- ordered In0.5Al0.5P0.25Sb0.75 [Pmm2], tin atom occupying an indium lattice site (next to 4 Sb), x_Sn = 25%: PBEsol calculated ε(lowest unoccupied) − ε(highest occupied) 0.000 eV
- C1 N1 Ti2 [Cmmm], tin atom occupying a titanium lattice site (site 1 of 4), x_Sn = 12.5%: r2SCAN+rVV10 N(E) within ~0.4 eV of E_F 0.304 states/eV per atom
- ordered Hf0.2Zr0.4Ti0.4N [Cm], oxygen atom occupying a nitrogen lattice site (next to 1 Hf, 1 Ti and 4 Zr), 1-in-15 replacement: r2SCAN+D3(BJ)-ATM (remark: doubtful: it includes the strain energy of another functional's geometry) substitution energy E_sub -1.48 eV
- normal spinel Zn2SnO4 [Fd-3m], N substituting for O, 6.25% N: PBE total spin moment per cell 1 μB, largest on-site spin moment 0.425 μB